DFT results

α-CF4 (space group C2/c) by HSE06 with spin-orbit coupling -> spin splitting at the conduction edge in HSE06 0.000 meV, band gap with spin-orbit coupling in HSE06 11.81 eV, spin splitting at the valence edge in HSE06 0.000 meV, linear coefficient of the valence edge's spin splitting in HSE06 0.00 eV Å, linear coefficient of the conduction edge's spin splitting in HSE06 0.00 eV Å, excess of the least direct gap over the band gap with spin-orbit coupling in HSE06 0.05 eV
SnC2NH8I3 (space group Pm, #6) by HSE06 with spin-orbit coupling -> spin splitting at the conduction edge in HSE06 69 meV, linear coefficient of the conduction edge's spin splitting in HSE06 1.52 eV Å, share of Rashba's pattern in the conduction edge's spins in HSE06 48 %, share of the conduction edge's spins on one axis in HSE06 100 %, overall share of the conduction edge's spins on one axis in HSE06 73 %, valley splitting of the valence edge in HSE06 0.000 meV
Bi5Sb3C6H12Te10Cl4 (space group P1, #1) by HSE06 with spin-orbit coupling -> spin splitting at the conduction edge in HSE06 20 meV, linear coefficient of the conduction edge's spin splitting in HSE06 1.03 eV Å, share of Rashba's pattern in the conduction edge's spins in HSE06 98 %, share of the conduction edge's spins on one axis in HSE06 55 %, overall share of the conduction edge's spins on one axis in HSE06 51 %, valley splitting of the valence edge in HSE06 0.000 meV
Ag2Bi2WO7 (space group Cc, #9) by HSE06 with spin-orbit coupling -> spin splitting at the conduction edge in HSE06 90 meV, linear coefficient of the conduction edge's spin splitting in HSE06 0.27 eV Å, share of Rashba's pattern in the conduction edge's spins in HSE06 40 %, share of the conduction edge's spins on one axis in HSE06 67 %, overall share of the conduction edge's spins on one axis in HSE06 52 %, valley splitting of the valence edge in HSE06 0.000 meV
β-SnS (space group Cmcm) by HSE06 with spin-orbit coupling -> spin splitting at the conduction edge in HSE06 0.000 meV, band gap with spin-orbit coupling in HSE06 0.31 eV, spin splitting at the valence edge in HSE06 0.000 meV, linear coefficient of the valence edge's spin splitting in HSE06 0.00 eV Å, linear coefficient of the conduction edge's spin splitting in HSE06 0.00 eV Å, excess of the least direct gap over the band gap with spin-orbit coupling in HSE06 0.72 eV [observed: SnS (α, herzenbergite): band gap = 1.1 eV (bulk)]